DFT results

1. α-Al₂O₃ in R3̄c, Al vacancy complexed with a Mg-for-Al substitution, charge -1, spin 1/2, about C1 symmetry, nucleus: Al with 6 O at 1.76 to 2.08 Å, 1.92 Å from the atom with the most spin: PBEsol on HSE06 geometries (remark: the ground state is unsure; the isotropic part lacks core polarization) isotropic hyperfine parameter a for ²⁷Al -13.6 MHz, axial hyperfine coupling constant b of ²⁷Al with A∥ = a + 2b 0.92 MHz
2. wurtzite AlN in P63mc, vacancy of Al next to interstitial H, charge 0, spin 1, about Cs symmetry, nucleus: Al with 4 N at 1.84 to 1.92 Å, 4.55 Å from the atom with the most spin: DD-PBE0 on HSE06 geometries (remark: the isotropic part lacks core polarization) isotropic hyperfine parameter a for ²⁷Al -4.18 MHz, axial hyperfine coupling constant b of ²⁷Al with A∥ = a + 2b 0.51 MHz
3. monoclinic HfO₂ in P2₁/c, F-for-O substitution complexed with an Al-for-Hf substitution, charge +1, spin 1/2, on the O site with 3 Hf at a mean 2.08 Å, about C1 symmetry, nucleus: Al with 5 O at 1.84 to 2.00 Å, part of the defect, 2.91 Å from the atom with the most spin: hybrid DFT (HSE06) (remark: a lower, rearranged state exists; the isotropic part lacks core polarization) isotropic hyperfine parameter a for ²⁷Al -5.32 MHz, axial hyperfine coupling constant b of ²⁷Al with A∥ = a + 2b 0.43 MHz
4. 4H-CSi, C vacancy complexed with an Al-for-Si substitution, 4H polytype, charge 0, spin 1/2, on the hexagonal site of C and the quasi-cubic site of Si, about Cs symmetry, nucleus: Al with 3 C at 1.96 to 1.97 Å, part of the defect, 3.11 Å from the atom with the most spin: hybrid DFT (HSE06) (remark: the isotropic part lacks core polarization) isotropic hyperfine parameter a for ²⁷Al -14.7 MHz, axial hyperfine coupling constant b of ²⁷Al with A∥ = a + 2b -1.26 MHz
5. α-quartz SiO2 in P3221, Al on Si's site next to F on O's site, charge +1, spin 1/2, about C1 symmetry, nucleus: Al with 3 O at 1.65 to 1.72 Å and 1 F at 1.81 Å, part of the defect, 1.72 Å from the atom with the most spin: PBEsol on HSE06 geometries (remark: HSE06, which gave the structure, may spread the hole too far; the isotropic part lacks core polarization) isotropic hyperfine parameter a for ²⁷Al -21.0 MHz, axial hyperfine coupling constant b of ²⁷Al with A∥ = a + 2b 0.46 MHz
6. monoclinic O₂Zr, Al-for-Zr substitution, charge 0, spin 1/2, about C1 symmetry, nucleus: Al with 6 O at 1.86 to 2.11 Å, part of the defect, 2.11 Å from the atom with the most spin: hybrid DFT (HSE06) (remark: a lower, rearranged state exists; the isotropic part lacks core polarization) isotropic hyperfine parameter a for ²⁷Al -15.2 MHz, axial hyperfine coupling constant b of ²⁷Al with A∥ = a + 2b 0.86 MHz
7. diamond cubic Si in Fd-3m, Al on Si's site next to interstitial Cr, charge 0, spin 5/2, about C3v symmetry, nucleus: Al with 4 Si at 2.36 to 2.49 Å and 1 Cr at 2.51 Å, part of the defect, 2.51 Å from the atom with the most spin: PBEsol on HSE06 geometries (remark: the isotropic part lacks core polarization) isotropic hyperfine parameter a for ²⁷Al -3.11 MHz, axial hyperfine coupling constant b of ²⁷Al with A∥ = a + 2b -0.46 MHz